We ran r2SCAN+SOC on Pt incorporated on the W sublattice in barium tungsten oxide (BaWO4) [No. 15] (1 in 4) and found that its computed E_gap (HOMO-LUMO) is 1.267 eV.

When Zn incorporated on the Cu sublattice in Ag3CuO2 [No. 166] (1 in 4) is calculated with DFT-PBEsol, the computed E_gap (HOMO-LUMO) is 0.000 eV.

When a neutral Hg vacancy (site 1 of 2) in Cd2HgTe3 [No. 156] (36-atom cell) is calculated with PBEsol+D3(BJ), the computed E_gap (HOMO-LUMO) is 0.000 eV.

We ran DFT-HSE06 on Au incorporated on the Si sublattice in ilmenite-type zinc metasilicate (1 in 8) and found that its computed E_gap (HOMO-LUMO) is 2.123 eV, its total spin magnetic moment of the cell is 1 Bohr magnetons and its maximum local spin moment is 0.385 Bohr magnetons.